Calculated properties

Formula	Space group	Functional	Bulk modulus [GPa]	expt.
ferroelectric LiNbO3	-	PET-OMAD-S (machine-learned potential)	111	bulk modulus = 117.38 GPa (trigonal, single crystal, 298 K, Hill average of single-crystal constants, adiabatic, ultrasonic pulse)
ZrFeBC	P4mm, tetragonal	MACE-MPA-0 (machine-learned potential)	194	-
WMoN2	Pmm2	DFT (PBE)	355	-
LiPd2FeO4	C2/m, monoclinic	PET-OMat-S (machine-learned potential)	105	-
MnFe2Al	I4/mmm	PET-OMat-S (machine-learned potential)	228	-
PtSi	F-43m, cubic	SevenNet-l3i5 (machine-learned potential)	107	-
Be2BiI	P3m1, trigonal	DFT-LDA	29	-
Fe3AsO7	R3m, rhombohedral	CHGNet 0.3.0 (machine-learned potential)	90	-
Mg2CdZnO4	Pm, monoclinic	DFT (PBEsol)	120	-
moissanite-6H (SiC)	-	DFT (PBEsol)	222	bulk modulus = 230.2 GPa (6H, pressure derivative fixed at 4, XRD)
NaCl-type InAs	-	MACE-MPA-0 (machine-learned potential)	63	bulk modulus = 40.6 GPa (6-coordinate, high-pressure phase)
ZrGe3Si2N8	Pm, monoclinic	MACE-MPA-0 (machine-learned potential)	163	-
TaNiSi	F-43m, cubic	PET-OMat-S (machine-learned potential)	196	-
Au3CuSn4	P2/m, monoclinic	PET-MAD-S 1.6 (machine-learned potential)	81	-
NaNbO3	R3c, rhombohedral	PET-OMat-S (machine-learned potential)	100	NaNbO3 (Pbcm): bulk modulus = 157.5 GPa (298 K)
MoLi7	Fm-3m, cubic	PET-OMat-S (machine-learned potential)	22	-